First-principles data

With r2SCAN+rVV10, we obtain for C₁₂H₇CeN₂O₇ (Cc, no. 9) a Bader volume averaged over Ce sites of 17.7 Å^3, a Bader volume averaged over C sites of 8.4 Å^3, a Bader volume averaged over O sites of 16.3 Å^3, a Bader volume averaged over N sites of 12.1 Å^3 and a Bader volume averaged over H sites of 4.2 Å^3.